Calculated properties

According to DFT (r2SCAN), MnPd3Cu in C2/c has a d_NN(Pd–Cu) of 2.64 Å and a d_NN(Mn–Pd) of 2.65 Å.